Simulation summary

crystal & system & method & remark & Arrhenius E$_a$ for molecular desorption at 250 °C [eV] & base-10 logarithm of the rate constant for desorption of the intact molecule in s⁻¹ at 150 °C & base-10 logarithm of the rate constant for desorption of the intact molecule in s⁻¹ at 250 °C & base-10 logarithm of the rate constant for desorption of the intact molecule in s⁻¹ at 350 °C \\
\hline
non-crystalline SiO$_2$ with 4.1 surface OH groups per square nanometer & HfCl4 adsorbed on a full inhibitor layer of bis(dimethylamino)dimethylsilane (bound by SiMe2(NMe2)2 + H* → SiC4H12N* + C2H7N; 2.1 per nm²), simulation cell cross-section 1.45 nm² & transition-state theory on HSE06-D3(BJ)//r2SCAN+rVV10 & not checked against measurements; one patch of a glass that a learned potential made; the slab has a lower form; with estimated vibrations & 1.07 & 5.2 & 7.7 & 9.3 \\